Computed values

rev-vdW-DF2 predicts that SiBr4 adsorbed on the Si-terminated Mo3Si(110) surface has a zero-point energy change on adsorption (ΔZPE) of 0.01 eV, a net charge of the adsorbed species by Bader analysis of -0.05 e, an adsorption-induced work function change at a coverage of one adsorbate per 1.35 nm² of -0.47 eV and a maximum harmonic vibrational wavenumber of the adsorbate of 464 cm-1.